When VRbCl$_{3}$ (space group P6$_{3}$/mmc) is calculated with PBEsol+DMFT at 600 K, paramagnetic, the largest single-axis instantaneous local moment from dynamical mean-field theory is 3.02 μB, the largest long-time local moment (z component, paramagnetic DMFT) is 2.9 μB and the PM-phase electronic gap within DMFT is 2.7 eV.
When Co$_{2}$AcAs$_{2}$ (space group I4/mmm) is calculated with r²SCAN, the cell volume per atom is 18.6 Å³/atom.
We ran r²SCAN on NiLa (space group Fm$\bar{3}$m) and found that its volumetric mass density is 6.78 g/cm^3, its cohesive energy per atom is 4.43 eV atom⁻¹ and its DOS(E$_{F}$) is 0.55 per eV per atom.
We ran GW (G0W0 from r²SCAN) on YKFr$_{2}$Cl$_{6}$ (space group Fm$\bar{3}$m) and found that its computed bandgap energy is 8.06 eV.
When Li6BeMoO6F2 (space group Fm-3m) is calculated with r²SCAN, the E$_{form}$ is -2.42 eV atom⁻¹.
We ran HSE on Y3O3ICl2 (space group C2/m) and found that its computed bandgap energy is 5.62 eV.
We ran r²SCAN on Au$_{2}$PaGe$_{2}$ (space group C2/m) and found that its E$_{form}$ is -0.28 eV atom⁻¹.
When Fe$_{5}$NiO$_{8}$ (space group P2/m) is calculated with r²SCAN+U, the E$_{form}$ is -1.57 eV atom⁻¹.
We ran a fit to the RPA's screening (on r²SCAN's bands) on Ga$_{2}$SeS (space group P$\bar{3}$m1) and found that its inverse range of the dielectric screening is 1.22 Å⁻¹.
We ran r²SCAN on AlRh$_{2}$Sc (space group R$\bar{3}$m) and found that its volumetric mass density is 7.77 g/cm^3, its formation energy with respect to competing phases is 48 meV atom⁻¹, its cohesive energy per atom is 5.74 eV atom⁻¹ and its DOS(E$_{F}$) is 0.23 per eV per atom.
When Bi$_{2}$Ba$_{4}$Te (space group I4/mmm) is calculated with HSE, the magnetic moment per atom is 0.00 μ_B/atom.
When CoLi$_{2}$O$_{2}$ (space group Immm) is calculated with r²SCAN, the E$_{form}$ is -1.63 eV atom⁻¹.